Simulation summary

With rMS-RPBEl, we obtain for CaCuAs (calcium copper arsenide) [P$\bar{6}$2m] a total energy with respect to the P63/mmc structure of 105.0 meV/atom.
With HSE12, we obtain for Mn$_3$Sn intermetallic [Pm$\bar{3}$n] (remark: not the ground state; doubtful: it includes the strain energy of another functional's geometry) a total energy with respect to the P63/mmc structure of 13.11 meV/atom.